Calculated properties

Within RPBE//rev-vdW-DF2, Zr(cyclo[C(CH2)CHCHCHCH])(MeCp) adsorbed on Al-terminated D023-ZrAl3(110) (remark: the same calculation in rev-vdW-DF2 missed its lab check) is found to have an E_form (ref. Zr(s), CH₄(g), H₂(g)) of 13.54 eV.
Within PBEsol on HSE06 geometries, the zirconium–lanthanum complex (Zr_{Hf}–La_{Hf}) in monoclinic hafnium(IV) oxide (P2₁/c) (charge +1, spin 1, about C1 symmetry, nucleus: Hf with 7 O at 2.00 to 2.30 Å, 3.98 Å from the atom with the most spin) (remark: the isotropic part lacks core polarization) is found to have a ¹⁷⁷Hf isotropic hyperfine parameter a_iso of -7.64 MHz and a ¹⁷⁷Hf anisotropic hyperfine parameter b (A∥ = a + 2b) of 0.68 MHz.
Within HSE06-D3(BJ)//r²SCAN+rVV10, the etch reaction SnF4(s) + CH3CN(g) → SnF4(CH3CN)(g) of SnF₄ in its bulk form (I4/mmm) (remark: only r2SCAN+rVV10 has a lab check's verdict) is found to have a ΔE_overall per atom removed of 0.96 eV.
Within RPBE on r²SCAN geometries, substitutional beryllium on an tantalum site in a-TaC (mean over sites) (remark: not checked against measurements; a learned potential made the glass) is found to have a ΔE_sub, reference: bulk Be, bulk Ta of 2.07 eV.
Within PBEsol at r²SCAN's lattice, W on Hf's site next to interstitial H in HfZrO4 (Pc) (polar orthorhombic phase, Hf and Zr in alternate (001) planes, charge +1, C1 symmetry, local vibrational mode: the 2nd highest of 3, a bend or wag of H across its bond to O) is found to have a harmonic vibrational frequency of 964 cm⁻¹.
An O atom (neighbours Ga at 1.82 Å (which has 5 O), Zn at 1.91 Å (4 O), In at 2.10 Å (6 O)) in amorphous mixed oxide of indium, gallium and zinc in the atomic proportions 1:1:4 (defect-free, quenched sample 6, 1 eV broadening, energy scale calibrated to ZnO's measured peak) was studied in r²SCAN with a full core hole (remark: not checked against measurements; a learned potential made the glass), where its X-ray absorption cross-section σ at O K-edge peak 1 of 3 equals 0.99 Mb, its cross section at the 2nd of 3 maxima in the O K-edge NEXAFS equals 0.74 Mb and its absolute height of the 3rd of 3 oxygen K-edge absorption peaks equals 0.44 Mb.
Within r2SCAN meta-GGA, the nitrogen–magnesium complex (N_{O}–Mg_{Al}) in rhombohedral lanthanum aluminium oxide (R3̄c) (charge +2) (remark: such values missed their lab check) is found to have an initial-state O 1s core-level binding energy shift relative to the pristine crystal for an atom 5.4 Å from the defect center of 0.44 eV.
A C atom (bonded to 3 F, and to Si of the surface) of intact adsorbed CF3 on bare NiSi(010), in the setting Pnma, whose b is the shortest axis (coverage 0.89 per nm²) was studied in RPBE ΔSCF on r²SCAN+rVV10 geometries (remark: its lab check passed, but had no case like this; the thin slab distorts; the surface is metastable, as it has a lower form; at best metastable, as a reacted form is lower), where its EB(C 1s) (EF = 0, calibrated to one experimental line) equals 290.00 eV.
Nb_6 on Si(111):CH₃, one CH₃ per outermost Si atom was studied in r²SCAN+rVV10 (remark: this method missed its lab check; reactions weren't searched for, so a lower one may exist), where its ΔE (surface-bond-breaking vs lowest-energy intact configuration) equals -5.98 eV.
An O atom (bonded to 1 In and 3 Ga; 3.01 Å from the defect) at an O vacancy holding one H (charge -1; as H on metal; the missing O was bonded to 2 In and 1 Ga; nearest metals Ga at 1.6 Å, In at 2.4 Å, In at 2.5 Å, Ga at 3.2 Å and Ga at 3.4 Å) in amorphous indium gallium oxide with an atomic In:Ga ratio of 1:2 was studied in HSE06 on r²SCAN geometries (remark: such values missed their lab check; a learned potential made the glass; metals trap two of the electrons, and in HSE06 such forms are almost never as stable as charge +1; includes a lasting rearrangement of the glass), where its ¹⁷O C_Q equals 3.89 MHz.
a regular O atom (as a self-trapping site) near the interface of amorphous Al2O3 on amorphous InGaZn4O7 (5.6 Å into the amorphous InGaZn4O7 from interface 1, at a site bonded to 1 In + 2 Zn) was studied in HSE06 hybrid DFT (remark: one site in one model), where its total spin moment in charge state +1 equals 1 μB and its Hirshfeld spin on the main spin-bearing atom, O, q = +1 equals 0.29 μB.
Within CCSD(T)//ωB97X-D3(BJ), the gas-phase dissociative ionization e⁻ + TeCl(NEt2) → TeCl + NEt2⁺ (rearranged) + 2 e⁻ (remark: not checked against measurements) is found to have a minimum energy thermochemically required for the reaction at 0 K of 7.14 eV.
Within HSE06 ΔSCF on r²SCAN+rVV10 geometries, a C atom (bonded to 3 H and N; one of 8 alike) of intact adsorbed Hf(NMe2)4 on clean AlN(101̄0) surface (coverage 0.59 per nm²) (remark: its lab check passed, but had no case like this; partly dissociated, with a bond stretched by over 18%) is found to have a BE(C 1s) relative to E_vac of the surface prior to adsorption (single-line experimental calibration) of 291.03 eV.
Zr diffusion along the (112̄1)[11̄00] symmetric tilt grain boundary in hcp Ru was studied in DFT (PBEsol) (remark: the same calculation in r2SCAN missed its lab check), where its energy change on segregation from the lowest-energy site in bulk Ru (negative if energetically favourable) equals -0.56 eV.
Within CCSD(T)//ωB97X-D3(BJ), the gas-phase dissociation VCl3(NHMe) → VCl2(NHMe) + Cl (remark: not checked against measurements; some of this molecule's thresholds have a large triples correction) is found to have a bond strength (BDE, 0 K) of 3.61 eV.
gaseous Sn(NMe2)3 (name: tris(dimethylamido)tin) was studied in binary-encounter-Bethe (BEB) theory on G0W0 levels//ωB97X-D3(BJ) (remark: not checked against measurements), where its 50 eV total electron ionisation (EI) cross-section equals 30.0 Å², its 70 eV total electron ionisation (EI) cross-section equals 31.3 Å², its 100 eV total electron ionisation (EI) cross-section equals 30.0 Å², its 200 eV total electron ionisation (EI) cross-section equals 23.4 Å², its 500 eV total electron ionisation (EI) cross-section equals 13.5 Å² and its 1000 eV total electron ionisation (EI) cross-section equals 8.16 Å².